Calculated properties

Compound & System & Method & Remark & Solute segregation energy, referenced to a substitutional site in bulk NiAl (negative values favour segregation) [eV] \\
\hline
Ru substituting for Ni at the Σ7 (321)[-111] symmetric tilt grain boundary in CsCl-type NiAl & substituting on the most compressed Ni site, one solute atom per 0.92 nm² & r²SCAN & not checked against measurements & 0.45 \\